Calculated properties

compound & system & functional & remark & result \\
\hline
bare Mo(110) & tris(tert-butoxy)(hydroxy)silane adsorbed on a full inhibitor layer of (dimethylamino)trimethylsilane (bound by SiMe3(NMe2) → SiC5H14N* + ½ H2; 2.0 per nm²), 1.54 nm² cell & transition-state theory on optB88-vdW//r²SCAN+rVV10 & not checked against measurements; with estimated vibrations & log10 of the first-order rate constant for molecular desorption in s⁻¹ at 150 °C 9.2; log10 of the first-order rate constant for molecular desorption in s⁻¹ at 250 °C 11.3; log10 of the first-order rate constant for molecular desorption in s⁻¹ at 350 °C 12.6 \\
clean (100) surface of TiN & bis(ethylcyclopentadienyl)ruthenium adsorbed on a full inhibitor layer of butanoic acid (bound by nPrCOOH → C4H7O2* + ½ H2; 5.6 per nm²), less one molecule per cell,, supercell area of 1.78 nm² & transition-state theory on rev-vdW-DF2//r²SCAN+rVV10 & not checked against measurements; with estimated vibrations & log10 of the first-order rate constant for molecular desorption in s⁻¹ at 150 °C 12.1 \\
clean Cu(111) & tricarbonyl(trimethylenemethane)ruthenium adsorbed on a full inhibitor layer of p-toluidine (bound by toluidine → C7H8N* + ½ H2; 4.0 per nm²), less one molecule per cell,, supercell area of 1.48 nm² & transition-state theory on rev-vdW-DF2//r²SCAN+rVV10 & not checked against measurements; with estimated vibrations & log10 of the first-order rate constant for molecular desorption in s⁻¹ at 150 °C 12.4 \\
SiO$_{2}$(101) (α-cristobalite, 4.9 Si-H/nm²) & Mo(CO)6 adsorbed, supercell area of 1.63 nm² & transition-state theory on HSE06-D3(BJ)//r²SCAN+rVV10 & not checked against measurements & log10 of the first-order rate constant for molecular desorption in s⁻¹ at 150 °C 11.7; log10 of the first-order rate constant for molecular desorption in s⁻¹ at 250 °C 12.7 \\
amorphous Si$_{2}$N$_{2}$O functionalized with NH$_{2}$ at 1.7/nm², OH at 3.4/nm² and NH at 3.4/nm² & tricarbonyl(2,3-dimethylbutadiene)ruthenium adsorbed, supercell area of 1.18 nm² & transition-state theory on rev-vdW-DF2//r²SCAN+rVV10 & not checked against measurements; one patch of a glass that a learned potential made; the slab has a lower form & log10 of the first-order rate constant for molecular desorption in s⁻¹ at 150 °C 11.7 \\
Si(100)-(2×1), with one H on each dimer atom, carrying the product of Mo(MeCp)(CO)2(NO) → Mo(MeCp)(CO)(NO)* + CO & H2 adsorbed, supercell area of 1.18 nm² & transition-state theory on HSE06-D3(BJ)//r²SCAN+rVV10 & not checked against measurements & log10 of the first-order rate constant for molecular desorption in s⁻¹ at 150 °C 12.0; log10 of the first-order rate constant for molecular desorption in s⁻¹ at 250 °C 12.0; log10 of the first-order rate constant for molecular desorption in s⁻¹ at 350 °C 12.0; log10 of the first-order rate constant for molecular desorption in s⁻¹ at 450 °C 11.9 \\
non-crystalline Al$_{2}$O$_{3}$ with 7.2 surface OH groups per square nanometer & MoO2Cl2 adsorbed on a full inhibitor layer of (dimethylamino)dimethyl(octyl)silane (bound by SiMe2(nOct)(NMe2) + H* → SiC10H23* + C2H7N; 2.7 per nm²), less one molecule per cell,, supercell area of 1.11 nm² & transition-state theory on optB88-vdW//r²SCAN+rVV10 & not checked against measurements; it binds more strongly between the inhibitors; one patch of a glass that a learned potential made; rates may be too high at low temperature; the slab has a lower form; with estimated vibrations & log10 of the first-order rate constant for molecular desorption in s⁻¹ at 250 °C 11.4; log10 of the first-order rate constant for molecular desorption in s⁻¹ at 400 °C 12.5; log10 of the first-order rate constant for molecular desorption in s⁻¹ at 550 °C 13.2 \\
dimerized Ge(100)-(2×1) surface saturated with one H atom per dimer atom & Mo(CO)6 adsorbed, supercell area of 1.28 nm² & transition-state theory on optB88-vdW//r²SCAN+rVV10 & not checked against measurements & log10 of the first-order rate constant for molecular desorption in s⁻¹ at 150 °C 11.5; log10 of the first-order rate constant for molecular desorption in s⁻¹ at 250 °C 12.5 \\
clean Ru(0001) & tricarbonyl(trimethylenemethane)ruthenium adsorbed on a full inhibitor layer of butyltrihydroxysilane (bound by Si(nBu)(OH)3 → SiC4H11O3* + ½ H2; 5.1 per nm²), less one molecule per cell,, supercell area of 1.57 nm² & transition-state theory on optB88-vdW//r²SCAN+rVV10 & not checked against measurements; the reference layer relaxed to a lower form; with estimated vibrations & log10 of the first-order rate constant for molecular desorption in s⁻¹ at 150 °C 10.5; log10 of the first-order rate constant for molecular desorption in s⁻¹ at 250 °C 11.9; log10 of the first-order rate constant for molecular desorption in s⁻¹ at 350 °C 12.8 \\
non-crystalline HfO$_{2}$ with 6.7 surface OH groups per square nanometer & trichloro(cyclopentadienyl)hafnium adsorbed on a full inhibitor layer of acetylacetone (enol) (bound by Hacac + OH* → C5H7O2* + H2O; 3.3 per nm²), supercell area of 1.19 nm² & transition-state theory on ωB97M-V//r²SCAN+rVV10 & not checked against measurements; one patch of a glass that a learned potential made; with estimated vibrations & log10 of the first-order rate constant for molecular desorption in s⁻¹ at 150 °C 10.9; log10 of the first-order rate constant for molecular desorption in s⁻¹ at 250 °C 12.3 \\
amorphous Ta2O5 with 4.7 OH per nm², carrying the product of O-H* + MoCp2H2 → O-MoH(C5H5)2* + H2 & H2 adsorbed, 1.27 nm² cell & transition-state theory on optB88-vdW//r²SCAN+rVV10 & not checked against measurements; one patch of a glass that a learned potential made; the precursor's own reaction is doubtful; the slab has a lower form & log10 of the first-order rate constant for molecular desorption in s⁻¹ at 150 °C 12.9; log10 of the first-order rate constant for molecular desorption in s⁻¹ at 250 °C 12.9; log10 of the first-order rate constant for molecular desorption in s⁻¹ at 350 °C 12.9; log10 of the first-order rate constant for molecular desorption in s⁻¹ at 450 °C 12.8 \\
clean W(110) & triethylaluminium adsorbed on a full inhibitor layer of butanethiol (bound by BuSH → C4H9S* + ½ H2; 6.1 per nm²), supercell area of 1.48 nm² & transition-state theory on r²SCAN+rVV10 & not checked against measurements; with estimated vibrations & log10 of the first-order rate constant for molecular desorption in s⁻¹ at 150 °C 12.6 \\
amorphous MoO3 with 4.1 OH per nm² (a model of molybdenum's native oxide) & MoO2Cl2 adsorbed on a full inhibitor layer of ethanol (bound by EtOH + OH* → C2H5O* + H2O; 3.4 per nm²), 1.46 nm² cell & transition-state theory on rev-vdW-DF2//r²SCAN+rVV10 & not checked against measurements; one patch of a glass that a learned potential made; with estimated vibrations & log10 of the first-order rate constant for molecular desorption in s⁻¹ at 250 °C 12.2 \\
amorphous Si$_{3}$N$_{4}$ film surface with NH$_{2}$ and NH site densities of 4.3 and 4.3 nm⁻², respectively & tetrakis(dimethylamido)hafnium adsorbed on a full inhibitor layer of 1,2-ethanedithiol (bound by ethanedithiol + NH2* → C2H5S2* + NH3; 3.4 per nm²), supercell area of 1.16 nm² & transition-state theory on rev-vdW-DF2//r²SCAN+rVV10 & not checked against measurements; one patch of a glass that a learned potential made; the reference layer relaxed to a lower form; the slab has a lower form; with estimated vibrations & log10 of the first-order rate constant for molecular desorption in s⁻¹ at 150 °C 11.8 \\
clean (110) surface of NiAl & HfCl4 adsorbed on a full inhibitor layer of butanethiol (bound by BuSH → C4H9S* + ½ H2; 6.5 per nm²), supercell area of 0.92 nm² & transition-state theory on optB88-vdW//r²SCAN+rVV10 & not checked against measurements; with estimated vibrations & log10 of the first-order rate constant for molecular desorption in s⁻¹ at 150 °C 12.4 \\
hydroxylated wurtzite ZnO(0001) (5.6 bridging OH/nm²) & MoO2Cl2 adsorbed on a full inhibitor layer of butanethiol (bound by BuSH + OH* → C4H9S* + H2O; 5.5 per nm²), less one molecule per cell,, supercell area of 1.44 nm² & transition-state theory on optB88-vdW//r²SCAN+rVV10 & not checked against measurements; it binds more strongly between the inhibitors; rates may be too high at low temperature; the polar slab has an unscreened field; with estimated vibrations & log10 of the first-order rate constant for molecular desorption in s⁻¹ at 250 °C 13.0 \\